DFT-PBEsol predicts that wolframite-type ScTaO4 [P2/c] has a Sc–neighbour distance averaged over the 8 closest atoms of 2.385 Å.